First-principles data

compound & case & functional & remark & result \\
\hline
amorphous In-Ga-Zn-O (In:Ga:Zn = 2:2:1) & O atom (of a hydroxyl; neighbours In at 2.22 Å (which has 5 O), In at 2.28 Å (6 O), In at 2.42 Å (5 O); H at 0.973 Å; 0.97 Å from the defect) at interstitial H (charge +1; as a hydroxyl; nearest metals In at 2.6 Å, In at 2.8 Å, In at 2.9 Å, In at 3.0 Å and Ga at 3.1 Å) & HSE06 on r²SCAN geometries & such values missed their lab check; a learned potential made the glass & quadrupole coupling C_Q of ¹⁷O -5.65 MHz; field-gradient asymmetry η 0.54 \\
gallium zinc oxide (amorphous, 1 Ga per 1 Zn) & O atom (neighbours Ga at 1.82 Å (which has 4 O), Ga at 1.83 Å (4 O), Ga at 2.19 Å (5 O); 2.4 Å from the defect) at interstitial H (charge -1; as H on metal; nearest metals Ga at 1.6 Å, Ga at 2.2 Å, Ga at 3.0 Å, Zn at 3.1 Å and Zn at 3.3 Å) & r2SCAN & such values missed their lab check; a learned potential made the glass; usually not the lowest form at this charge & quadrupole coupling C_Q of ¹⁷O 4.80 MHz; field-gradient asymmetry η 0.84 \\
amorphous In-Ga-Zn-O (In:Ga:Zn = 5:1:6) & O atom (bonded to 2 In and 1 Ga; 3.42 Å from the defect) at interstitial H (charge +1; as a hydroxyl; nearest metals Zn at 2.4 Å, Zn at 2.6 Å, In at 2.7 Å, In at 2.9 Å and Zn at 3.0 Å) & r2SCAN & such values missed their lab check; a learned potential made the glass & quadrupole coupling C_Q of ¹⁷O 5.06 MHz; field-gradient asymmetry η 0.65 \\
amorphous In-Ga-Zn-O (In:Ga:Zn = 1:3:2) & O atom (bonded to 1 In and 2 Zn; 2.52 Å from the defect) at interstitial H (charge -1; as H on metal; nearest metals Ga at 1.5 Å, Zn at 2.5 Å, In at 2.5 Å, Ga at 3.0 Å and Zn at 3.4 Å) & HSE06 on r²SCAN geometries & such values missed their lab check; a learned potential made the glass; usually not the lowest form at this charge & quadrupole coupling C_Q of ¹⁷O 5.44 MHz \\
amorphous In-Ga-Zn-O (In:Ga:Zn = 1:1:4) & O atom (bonded to 1 In and 3 Zn at 1.99 to 2.18 Å), pristine, quenched model 4 & r2SCAN & such values missed their lab check; a learned potential made the glass & quadrupole coupling C_Q of ¹⁷O -2.10 MHz; field-gradient asymmetry η 0.80 \\
amorphous InGaZnO$_{4}$ generated with a cooling rate of 3 K/ps & O atom (bonded to 3 Ga; 3.71 Å from the defect) at an O vacancy holding one H (charge -1; as H on metal; the missing O was bonded to 1 In, 1 Ga and 2 Zn; nearest metals Ga at 1.7 Å, Zn at 1.9 Å, In at 2.4 Å, Zn at 2.5 Å and Ga at 3.5 Å) & HSE06 on r²SCAN geometries & such values missed their lab check; a learned potential made the glass; it may ionize in a larger cell; metals trap two of the electrons, and in HSE06 such forms are almost never as stable as charge +1 & quadrupole coupling C_Q of ¹⁷O 4.34 MHz \\
amorphous In-Ga-Zn-O (In:Ga:Zn = 2:1:2) & O atom (bonded to 3 In and 1 Zn; 2.65 Å from the defect) at an O vacancy holding two H (charge +2; as one H on metal and a hydroxyl; the missing O was bonded to 3 In and 1 Ga; nearest metals Ga at 1.8 Å, In at 2.3 Å, In at 2.5 Å, In at 2.5 Å and Ga at 3.6 Å) & r2SCAN & such values missed their lab check; a learned potential made the glass & quadrupole coupling C_Q of ¹⁷O -1.53 MHz; field-gradient asymmetry η 0.79 \\
amorphous In-Ga-Zn-O (In:Ga:Zn = 1:1:2) & O atom (neighbours Zn at 1.95 Å (which has 5 O), Zn at 1.96 Å (4 O), Zn at 2.07 Å (4 O), In at 2.20 Å (4 O); 3.38 Å from the defect) at an O vacancy (charge 0; the missing O was bonded to 2 In and 2 Zn; nearest metals Zn at 1.7 Å, In at 1.7 Å, In at 2.3 Å, Zn at 3.0 Å and Ga at 3.5 Å) & HSE06 on r²SCAN geometries & such values missed their lab check; a learned potential made the glass; the structure isn't a minimum in HSE06; the sign means little, as η is near 1 & quadrupole coupling C_Q of ¹⁷O -0.90 MHz; field-gradient asymmetry η 0.82 \\
Ga$_{2}$O$_{3}$ in the amorphous state & O atom (bonded to 4 Ga; 2.70 Å from the defect) at interstitial H (charge -1; as a hydroxyl; nearest metals Ga at 2.3 Å, Ga at 2.5 Å, Ga at 2.6 Å, Ga at 2.9 Å and Ga at 3.2 Å) & LAK on r²SCAN geometries & such values missed their lab check; a learned potential made the glass; metals trap two of the electrons, and in HSE06 such forms are almost never as stable as charge +1; includes a lasting rearrangement of the glass & quadrupole coupling C_Q of ¹⁷O -2.59 MHz \\
indium zinc oxide (amorphous, 1 In per 3 Zn) & O atom (bonded to 1 In and 3 Zn; to 1 In and 2 Zn without the defect; 3.38 Å from the defect) at an O vacancy (charge 0; the missing O was bonded to 1 In and 3 Zn; nearest metals Zn at 1.8 Å, Zn at 1.8 Å, Zn at 1.8 Å, In at 2.2 Å and Zn at 3.1 Å) & HSE06 on r²SCAN geometries & such values missed their lab check; a learned potential made the glass; includes a lasting rearrangement of the glass & quadrupole coupling C_Q of ¹⁷O 1.77 MHz \\
amorphous In-Ga-Zn-O (In:Ga:Zn = 2:1:3) & O atom (bonded to 2 In and 2 Zn; 2.74 Å from the defect) at interstitial H (charge -1; as H on metal; nearest metals Zn at 1.6 Å, Zn at 1.7 Å, In at 2.9 Å, In at 3.1 Å and Zn at 3.3 Å) & HSE06 on r²SCAN geometries & such values missed their lab check; a learned potential made the glass; usually not the lowest form at this charge & quadrupole coupling C_Q of ¹⁷O 2.38 MHz \\
amorphous Ga-Zn oxide (Ga:Zn = 1:5) & O atom (bonded to 3 Zn; 3.13 Å from the defect) at interstitial H (charge -1; as H on metal; nearest metals Ga at 1.6 Å, Zn at 2.0 Å, Zn at 2.8 Å, Zn at 2.9 Å and Zn at 3.1 Å) & LAK on r²SCAN geometries & such values missed their lab check; a learned potential made the glass; usually not the lowest form at this charge; includes a lasting rearrangement of the glass & quadrupole coupling C_Q of ¹⁷O 4.09 MHz \\